{"compound": "IrSiTe", "space_group": "P21/c", "method": "PBEsol", "remark": "doubtful", "static dielectric constant": 25.1}
{"compound": "ordered Al0.5In0.5O", "space_group": "I4mm", "system": "under uniaxial strain of +1% in the [110] direction", "method": "r²SCAN+D4", "static dielectric constant": 9.3}
{"compound": "BiNbO4", "space_group": "I41/a", "method": "r2SCAN", "static dielectric constant": 46.1, "measured": "BiNbO4 (Pnna): static permittivity 41.5 (ceramic, microwave, with 0.4 wt% B2O3 sintering aid, sintered 960 C)"}
{"compound": "CaSnSi2O7", "space_group": "C2", "method": "PBEsol", "static dielectric constant": 9.7}